Q: What does LDA (VWN) give for LiLuTe₂ (R3̄m)?
A: The hole effective mass m_h* harmonically averaged over directions is 0.304 m0.